DFT results

| Crystal | Symmetry | System | Functional | Remark | E_form [eV] |
|---|---|---|---|---|---|
| ordered In0.6Ga0.4As0.8Sb0.2 | Cm, No. 8 | F_i× center, supercell size: 30 atoms, reference: pure elements | PBEsol | - | -1.57 |
| titanium zinc oxide (Ti2ZnO) | P2_1/m, No. 11 | Ti_i× center, supercell size: 32 atoms, reference: pure elements | r2SCAN | - | 2.00 |
| ZrNb3V8 intermetallic | P3m1, No. 156 | Nb_V× center (site 1 of 4), supercell size: 36 atoms, reference: pure elements | PBEsol | - | 0.37 |
| Nb6PtAl | Pm-3 | neutral Pt-on-Nb antisite, 32-atom cell, from the pure elements | r²SCAN+SOC | doubtful: it includes the strain energy of another functional's geometry | -0.93 |
| Sr3YPd8 intermetallic | Cm, No. 8 | V_Pd× center (site 3 of 4), supercell size: 36 atoms, reference: pure elements | PET-OMAD-S (machine-learned potential) | - | 1.90 |
| LuPtSn intermetallic | P31m, No. 157 | Sn_Pt× center (next to 3 Lu and 6 Sn), supercell size: 27 atoms, reference: pure elements | PBEsol | - | 2.97 |
| Hf2Fe7 intermetallic | C2/m, No. 12 | V_Fe× center (site 1 of 3), hafnium-rich, 36 atoms/cell | r2SCAN | - | 2.64 |
| Mg3S2Se | Cc, No. 9 | V_S× center (site 2 of 2), supercell size: 48 atoms, reference: pure elements | BEEF-vdW | - | 4.52 |
| LaAuOS | Cmme | neutral O vacancy, 32-atom cell, from the pure elements | SevenNet-l3i5 (machine-learned potential) | - | 4.82 |
| nickel vanadium fluoride (NiV2F12) | P-1, No. 2 | Vac_F× center (site 3 of 6), supercell size: 45 atoms, reference: pure elements | rVV10 | doubtful: a label or description may not fit the structure that was computed | 3.12 |
| SrCa2LaRu | P4/mmm | neutral La-on-Ru antisite, 30-atom cell, from the pure elements | PBEsol | - | 1.81 |
| AgIn6Au5Sn3 | P1 | neutral Sn vacancy (site 2 of 3), 30-atom cell, from the pure elements | optB88-vdW | doubtful: it includes the strain energy of another functional's geometry | 0.33 |
| indium gallium aluminum phosphide (In3Ga2AlP6) | Pm, No. 6 | V_P× center (site 1 of 6), supercell size: 24 atoms, reference: pure elements | PET-OMat-S (machine-learned potential) | - | 2.33 |
| potassium selenide (K2Se5) | C2/m, No. 12 | V_Se× center (5-fold site), potassium-rich, 28 atoms/cell | r2SCAN | - | -0.46 |
| Sc2BiTe | R-3m | neutral Te vacancy, 28-atom cell, from the pure elements | r2SCAN | - | 3.93 |
| Ga4B2As5Sb | P3m1, No. 156 | V_B× center (site 1 of 2), supercell size: 36 atoms, reference: pure elements | r2SCAN | - | 0.83 |
| LaHfRh2 | P4/mmm | neutral La-on-Hf antisite, 32-atom cell, from the pure elements | r2SCAN | - | 1.23 |
| InBiSe2 | R3m | neutral Bi interstitial, 28-atom cell, from the pure elements | PBEsol | - | 1.20 |
| ordered Hg0.5Zn0.5Se | Pmn2_1, No. 31 | V_Zn× center, supercell size: 32 atoms, reference: pure elements | LDA | doubtful: it includes the strain energy of another functional's geometry | 2.92 |
| ordered Zr0.75Ti0.25Sb0.5As0.5 | P3m1, No. 156 | Ti_As× center (next to 3 Ti and 3 Zr), supercell size: 32 atoms, reference: pure elements | PET-MAD-S 1.6 (machine-learned potential) | - | 4.04 |
| PtCu3 intermetallic | C2/m, No. 12 | V_Cu× center (site 2 of 3), copper-rich, 32 atoms/cell | PET-MAD-S 1.6 (machine-learned potential) | - | 1.32 |
| niobium tungsten rhenium selenide (NbW2ReSe8) | Imm2, No. 44 | V_Se× center (site 4 of 4), supercell size: 24 atoms, reference: pure elements | r²SCAN+D3(BJ) | - | 3.11 |
| magnesium cadmium telluride (MgCd5Te6) | P2, No. 3 | Mg_i× center, supercell size: 24 atoms, reference: pure elements | HSE06 | doubtful: it includes the strain energy of another functional's geometry | 2.33 |
| Ti2Mo2S7Te | P3m1 | neutral S vacancy (site 4 of 7), 36-atom cell, from the pure elements | r²SCAN+D3(BJ)-ATM | doubtful: it includes the strain energy of another functional's geometry | 3.51 |